Q: What does vdW-DF2 give for SiMe3(OH) adsorbed on Ir(111), with a quarter layer of O in fcc hollows (2×2) (molecularly adsorbed at 0.98 per nm²)?
A: The shortest interfacial O-Ir bond, adsorbate O to substrate Ir is 2.39 Å.